Calculated properties

compound; space group; system; method; remark; result
amorphous In2O3; -; "O atom (of a hydroxyl; neighbours In at 2.18 Å (which has 5 O), In at 2.20 Å (6 O), In at 2.25 Å (5 O); H at 0.972 Å; 0.97 Å from the defect) at interstitial H (charge +1; as a hydroxyl; nearest metals In at 2.6 Å, In at 2.6 Å, In at 2.7 Å, In at 3.1 Å and In at 3.3 Å)"; HSE06 ΔSCF on r²SCAN geometries; "a learned potential made the glass; without the cell's charged background, about 0.2 eV higher per unit of positive charge"; O 1s binding energy relative to the average for oxygen in the defect-free film 2.12 eV
the third transition state in the aqueous cleavage of the Si-O bond of Si(OSiH3)F2-OSiH3 (a cluster model of SiO2) by H2SO4; -; "3 further explicit waters, etchant at 1 mol/L, its parts already together, associative path; at this point: Si-O breaks and H transfer"; B3LYP-D4/C-PCM; -; "d(Si–O) for the bond to the leaving group 2.048 Å; imag. freq. (abs. value) 381 cm-1"
aqueous cleavage of the Si-O bond of Si(C2H5)(OH)2-OSiH3 (a cluster model of a low-k film or a silane's monolayer) by OH⁻; -; microsolvated by 3 extra waters, 1 mol/L etchant, associative route; B3LYP-D4/C-PCM; this method missed its lab check; Gibbs energy change at 25 °C on going from the structure at the foot of the ωB97M-V barrier to the one at its top 80.5 kJ/mol
monoclinic HfO2; -; N_i, charge 0, spin 1/2, about C1 symmetry, nucleus: Hf with 7 O at 2.07 to 2.30 Å and 1 N at 2.21 Å, 2.21 Å from the atom with the most spin; DFT-HSE06; the isotropic part lacks core polarization; "isotropic hyperfine coupling constant of ¹⁷⁷Hf -12.0 MHz; ¹⁷⁷Hf dipolar HFC A_dip (A∥ = A_iso + 2A_dip) 0.25 MHz"
tetragonal ZrO2 in P42/nmc with non-compensating O vacancies at 1.56% of the O sites; -; no applied stress or strain, modeled with a Zr32O63 cell; r²SCAN+rVV10; -; "average dynamical charge of Zr, Born (transverse) 5.41 e; average dynamical charge of O, Born (transverse) -2.75 e"
wurtzite GaN; -; (As_N + H_i) complex, defect charge +1, Cs point symmetry; HSE06 at r²SCAN's lattice; -; H–N bond length at the defect (72-site supercell, single k-point) 1.029 Å
oxygen vacancy (V_O) close to the interface between amorphous Al2O3 and amorphous In3GaZn2O8; -; 6.7 Å into the amorphous In3GaZn2O8 from interface 2, total charge +2, reaction: H in the O vacancy + H on a nearby anion → the vacancy + H2; HISS + transition-state theory with a kT/h prefactor; "one path at one site in one model; an end point may not be fully relaxed; not checked against measurements"; "log₁₀ of the forward reaction rate (s⁻¹) including zero-point energy at 125 °C 10.8; log₁₀ of the forward reaction rate (s⁻¹) including zero-point energy at 400 °C 11.9"
CH2CNH on the Hf/N-terminated (100) surface of HfN; -; -; rev-vdW-DF2; this method missed its lab check; "adsorbate binding energy (negative = attractive) -2.53 eV; formation energy taking CH4(g), NH3(g) and H2(g) as reference states 1.78 eV"
aluminum substituted on the hafnium site at the 180° domain wall on (100) in ferroelectric Pca2_1 HfO2; -; with the tetragonal pattern reversed and the polar layers in register, charge -1, defect at (0, 0, 0) of the non-polar parent's cell, one defect per 51 Å² of wall; PBEsol on r²SCAN+rVV10 geometries; "not checked against measurements; the wall slides freely from some places; the wall is held partway through a step, so it depends on the defects' spacing; uncorrected for its images' field, which can attract the wall"; defect–wall interaction energy, with attraction counted as positive 0.277 eV
Hf-In compound Hf2In5; P4/mbm, #127; DFT-r2SCAN optimised crystal structure; PBEsol + Boltzmann transport with a constant mean free path; not checked against measurements; "transverse Lorentz-force magnetoresistance Δρ/ρ (mean over three axes, B × MFP = 100 T nm) 4.8 %; transverse Lorentz-force magnetoresistance Δρ/ρ (mean over three axes, B × MFP = 1000 T nm) 99 %; longitudinal Lorentz-force magnetoresistance Δρ/ρ_0 (three-axis mean, B × mean free path = 100 T nm) 2.8 %; longitudinal Lorentz-force magnetoresistance Δρ/ρ_0 (three-axis mean, B × mean free path = 1000 T nm) 42 %"
the reaction MoO2I2* → MoO2I* + I* on Si-terminated hexagonal MoSi2(10-11); -; -; harmonic transition-state theory on rev-vdW-DF2; "this method missed its lab check on barriers; the surface itself rearranges; it probably has a faster way to split"; log10(k_rev/s⁻¹) at 300 °C, per site at unit coverages 7.1
0.5 ML O(3-fold hollow)/Mo(110)-(2×1); -; Si atom (bonded to 3 H and N) of intact adsorbed SiH3(NiPr2), 0.89 nm⁻² coverage; r²SCAN ΔSCF on r²SCAN+rVV10 geometries; "not checked against measurements; at best metastable, as a reacted form is lower"; "Si 2p3/2 XPS chemical shift vs. Si bonded to 3 H and N in the free SiH3(NiPr2) molecule, corrected by adding the work function of the surface without the adsorbate -0.64 eV; initial-state part of the Si 2p3/2 shift (relative to Si bonded to 3 H and N in gaseous SiH3(NiPr2), after adding the adsorbate-free surface's work function) 1.67 eV; final-state (screening) part of the Si 2p3/2 shift (relative to Si bonded to 3 H and N in gaseous SiH3(NiPr2), after adding the adsorbate-free surface's work function) -2.31 eV"
a-SiCN:H (39 at.% H, Si36N22C28H54); -; one CH4 molecule; PBE0-D3(BJ) on r²SCAN+rVV10 geometries; "not checked against measurements; the glass is a bond-switching model"; solution energy at the most stable site (relative to the free gas, negative if bound, median of 5 cells) -0.30 eV
the reaction Al(CH3)2F* → Al(CH3)F* + CH3* on Al/Ni-terminated NiAl(110); -; -; optB88-vdW//rev-vdW-DF2; this method puts whole depositions too far uphill; reaction energy relative to isolated adsorbed species, without coadsorbate interactions 0.22 eV
α-quartz SiO2; P3221, #154; Re_Si, N↑ − N↓ equivalent to 4 μB at q = -1 and 3 μB at q = -2, higher-lying local minimum at q = -2; HISS; "the spin is unsure; a lower electronic state was found; such values missed their lab check"; "vertical optical ionization energy, electron to the conduction band, initial charge state -2 3.67 eV; vertical emission energy for radiative hole capture at charge state -2 5.30 eV"
Nb in place of one Si atom in the top plane of the Si-terminated NiSi2(111) surface; -; Nb relaxes off the site; RPBE on rescaled rev-vdW-DF2 geometries; the same calculation in rev-vdW-DF2 missed its lab check on pure metals; "Nb-for-Si substitution energy vs. solid niobium and silicon 0.24 eV; segregation energy relative to the equivalent site 4.6 Å below the surface (negative if this site is favored) -0.36 eV"
clean copper (111) surface; -; "reaction Ru(dmbd)(CO)3 → Ru(dmbd)(CO)2* + CO* (Ru(dmbd)(CO)3 = tricarbonyl(2,3-dimethylbutadiene)ruthenium) at a full inhibitor layer of butylphosphonic acid (bound by BuPO3H2 → PC4H10O3* + ½ H2; 5.4 per nm²), less one molecule per cell,, at a gas pressure of 10 Pa, in a 1.48 nm² simulation cell"; transition-state theory on optB88-vdW//r²SCAN+rVV10; "not checked against measurements; a higher saddle may lie on the way; from a constrained structure, not a true saddle; the inhibitors move aside, over an unknown barrier; the reference layer relaxed to a lower form; the top may be a constrained point on the way into the layer; with estimated vibrations"; "Arrhenius activation energy of the reaction from the adsorbed state at 250 °C 2.48 eV; log k (base 10, k in s⁻¹) for the surface reaction from the adsorbed state at 250 °C -12.9; log10 of the backward rate constant (s⁻¹) at 250 °C 8.4; log10 of the forward turnover frequency in s⁻¹ at 250 °C, neglecting the reverse reaction -22.2"
EtOH adsorbed on Si(100)-(2×1), with one OH and one H on each dimer, and every OH on the same side of the row; -; molecular adsorbate, areal density 0.85 nm⁻²; rev-vdW-DF2//r²SCAN+rVV10; not checked against measurements; electronic adsorption energy ΔE_ads, exothermic negative -0.79 eV
Y/Gd co-doped HfO2 (3.12/3.12 cat.%, antipolar o-phase, Pbca) with 1.56% of its O sites vacant for charge balance; -; fully relaxed Hf30YGdO63 supercell, one special quasi-random structure; DFT (LDA); not checked against measurements; relative energy with respect to the ferroelectric Pca2_1 phase -13.4 meV per formula unit
subsurface interstitial C under the Co/Si-terminated CoSi2(110) surface; -; 1.2 C atoms/nm², most stable site 2.15 to 4.3 Å deep; r²SCAN+rVV10 on rescaled rev-vdW-DF2 geometries; "the same calculation in rev-vdW-DF2 missed its lab check on pure metals; metastable, as a structure with a displaced host atom lies lower"; "absorption energy (C referenced to gas-phase CH4 − 2 H2, negative = exothermic) 4.12 eV; E − E(C on surface) 1.71 eV"
rutile TiO2 with 1 Mg for Ti and 1 O vacancy in 8 formula units; -; lowest arrangement found, (101) film clamped to the lattice of SnO2, space group P1; DFT (LDA); "not checked against measurements; for one orientation of the dopants"; "ΔE_strain relative to the unstrained structure 95.0 meV per formula unit; mean biaxial stress (negative if compressive) 10.1 GPa; strain applied to the film plane via the basal-plane lattice parameter (tension positive) 3.50 %; in-plane strain imposed via lattice parameter c (positive = tensile) 8.13 %"
a-Al2O3; -; reaction Al-O + HF → Al-F + H-O of one molecule with one Al-O bond, at one 1.68 Å bond picked for a low product, with the attacked Al bonded to 4 O, and the leaving O to 2 Al at an angle of 125° to the bond, in the product; r²SCAN+rVV10; "a learned potential made the glass; other bonds change too; the molecule falls apart with no barrier; the attacked bond doesn't fully break"; "Al–O distance (attacked atom to leaving atom) 1.88 Å; distance from the molecule-derived F to the attacked Al site 1.84 Å; distance of the transferred hydrogen atom from the molecule's fluorine atom 2.47 Å; distance between the leaving O and the transferred H 0.97 Å"
the gas-phase ion-pair formation e⁻ + Ta(SiCl3)Cl4 → TaCl4⁺ + SiCl3⁻ + e⁻; -; -; r²SCAN-D4//ωB97X-D3(BJ); not checked against measurements; thermodynamic energy threshold E_thr at 0 K 6.19 eV
amorphous In-Ga oxide (In:Ga = 3:1); -; "In atom (bonded to 5 O; 3.76 Å from the defect) at an O vacancy (charge 0; the missing O was bonded to 4 In; nearest metals In at 1.9 Å, In at 2.1 Å, In at 2.3 Å, In at 3.0 Å and Ga at 3.2 Å)"; HSE06 on r²SCAN geometries; "such values missed their lab check, which had only other elements; a learned potential made the glass; it may ionize in a larger cell"; C_Q(¹¹⁵In) 263 MHz